[RPBE] Ni (Fm-3m), (111) surface, 12.2 Å film (remark: doubtful: it includes the strain energy of another functional's geometry): surface energy = 1.70 J/m2; vs measured: Ni (Fm-3m): mean surface energy = 2.3 J/m²
[DFT (PBE)] TiSnS₄ (P2/m, No. 10): density of states within about 0.2 eV of the Fermi level = 0.166 states/eV per atom
[DFT-LDA] altaite (PbTe): calculated smallest direct gap = 0.715 eV; vs measured: smallest direct gap = 0.32 eV (rocksalt, 300 K, direct)
[PBE+D3(BJ)] ordered SnS₁.₂₅Se₀.₇₅ (P3m1, No. 156), ultrathin sheet, 1-layer slab (remark: doubtful): electron affinity = 5.13 eV
[HSE06@PBE] LiSbSe₂ (Cm, No. 8), (010) surface plane, 5.6-Å-thick slab: electron affinity = 4.22 eV
[DFT (PBEsol)] TlAlF₄ (P4/mmm, No. 123), O atom occupying a F lattice site (1-fold site), O doping level: 3.12%: net spin moment of the cell = 1 μB, largest spin moment on one atom = 0.514 μB
[PBE+D3(BJ)] ordered Cd₀.₅Zn₀.₅O (R3m, No. 160), (112̄0) surface plane, 5.1-Å-thick slab: ionization energy = 5.68 eV
[DFT (PBE)] YCd₂ (P6/mmm, No. 191), (112̄0) surface plane, 9.9-Å-thick slab: mean distance to the nearest neighbour = 3.034 Å, distance between the film's outermost nuclei = 7.788 Å, shortest distance between two atoms = 2.814 Å
[hybrid DFT (HSE06)] Ge2SSe3 (C2): calculated widest gap near the Fermi level = 2.722 eV, calculated gap between filled and empty levels = 2.722 eV
[HSE06@PBE] monoclinic InSe, ultrathin sheet, 2-layer slab: calculated smallest direct gap = 2.265 eV; vs measured: bulk InSe (layered): smallest direct gap = 1.42 eV (optical)
[DFT-LDA] TiMo₂ (Fmmm, No. 69), (010) surface plane, 9.1-Å-thick slab (remark: doubtful: it includes the strain energy of another functional's geometry): surface energy = 2.83 J/m2
[r2SCAN+rVV10] ZrRuP (Pnma, No. 62), (001) surface plane, 10.9-Å-thick slab: surface energy = 2.72 J/m2